Simulation summary

transition-state theory on HSE06-D3(BJ)//r²SCAN+rVV10 with a CCSD(T) cluster correction run on Si(110), with one H on each top Si atom, etch step OH(g) → OH (on the site's own Si and its neighbour Si), with the surface's Si-Si parted (the first reaction of OH• near the Si-Si back bond of (*Si)(*SiH)2Si(OH)), 1.25 nm² cell (remark: this method missed its lab check on barriers; a barrierless path may exist; a lower path may exist; another bond may react more easily; semilocal DFT tends to lower or remove radicals' barriers) finished: log10 of the rate constant of crossing the barrier in s⁻¹ (from the start of the path, 25 °C) = 10.1, log10 of the rate constant of crossing the barrier in s⁻¹ (from the start of the path, 250 °C) = 11.2, log10 of the rate constant of crossing the barrier in s⁻¹ (from the start of the path, 600 °C) = 11.8
transition-state theory on rev-vdW-DF2//r²SCAN+rVV10 run on α-cristobalite SiO2(101) with 4.9 single silanols per nm², reaction O-GaMe2* + N2O → O-GaMe(OMe)* + N2 (oxidant's insertion; following O-H* + GaMe3 → O-GaMe2* + CH4; the grafted Ga is bonded to one O and one OH of the surface), 1.63 nm² cell (remark: not checked against measurements) finished: log10 of the rate constant of crossing the barrier in s⁻¹ (from the adsorbed state, 300 °C) = -3.6, log10 of the rate constant of crossing the barrier in s⁻¹ (from the adsorbed state, 400 °C) = -1.2
transition-state theory on HSE06-D3(BJ)//r²SCAN+rVV10 run on otherwise Cl-covered Ge(001) with a (2×1) reconstruction, reaction Br* + H* → HBr(g) (recombinative desorption) at the two atoms of one dimer (Ge-Br and Ge-H), in-plane supercell area 2.56 nm² (remark: r2SCAN+rVV10 missed its lab check on barriers; the products lie above the transition state) finished: log10 of the rate constant of crossing the barrier in s⁻¹ (300 °C) = -0.4, log10 of the rate constant of crossing the barrier in s⁻¹ (400 °C) = 1.6, log10 of the rate constant of crossing the barrier in s⁻¹ (500 °C) = 3.1
transition-state theory on HSE06-D3(BJ)//r²SCAN+rVV10 run on Si3N4 (amorphous, surface NH2: 4.3 nm⁻², surface NH: 4.3 nm⁻²), etch step (*N)3SiF + HF(g) + H2O(g) → (*N)2SiF2 + *NH + H2O(g) (HF breaking the Si-N back bond, with H2O as the proton's relay), at the silicon atom that originally has one 1.61 Å Si-F bond and 1.74, 1.74 and 1.75 Å Si-N bonds, losing the 1.74 Å bond, 1.16 nm² per cell (remark: r2SCAN+rVV10 missed its lab check on barriers; a higher saddle may lie on the way; a lower path may exist; its edge-sharing tetrahedra may be unusually reactive; one patch of a glass that a learned potential made; one site of one small amorphous model; the surface is metastable, as it has a lower form) finished: log10 of the rate constant of crossing the barrier in s⁻¹ (from the adsorbed state, 25 °C) = -26.2, log10 of the rate constant of crossing the barrier in s⁻¹ (from the adsorbed state, 250 °C) = -9.1, log10 of the rate constant of crossing the barrier in s⁻¹ (from the adsorbed state, 600 °C) = 0.1